According to PBEsol, Sn substituting for Sb (next to 4 Al) in InAl3Sb4 (P-4m2) (1 in 16) has a calculated largest energy gap near the Fermi level of 0.741 eV and a calculated energy of the lowest unoccupied state relative to the highest occupied state of 0.000 eV.

At the LDA level, LiH3Se2O6 (Pc) shows a calculated largest energy gap near the Fermi level of 4.442 eV and a calculated energy of the lowest unoccupied state relative to the highest occupied state of 4.442 eV. Experimentally, LiH3Se2O6 (Pc) has an optical gap of 4.9 eV (single crystal, 293 K, optical absorption edge).